Computed values

1. HgBr3 in C2: DFT (LDA) (remark: doubtful: it includes the strain energy of another functional's geometry) formation energy -0.6 eV/atom
2. BaAg2Ga3 in P6/mmm: optB86b-vdW (remark: doubtful) density of states within about 0.2 eV of the Fermi level 0.415 states/eV per atom
3. scandium nickel oxide ScNiO3 in Pnma: DFT (r2SCAN) (remark: doubtful: the cells may be in different spin or electronic states, so their differences needn't come from the stated change) density 5.276 g/cm³, mean distance to the nearest neighbour 1.947 Å, lattice constant a 5.346 Å, lattice constant b 7.224 Å, lattice constant c 4.943 Å, mean distance from the Sc site to its 8 nearest neighbours 2.274 Å
4. HgZn3Te4 in I-42m: DFT-PBEsol volume 29 Å³/atom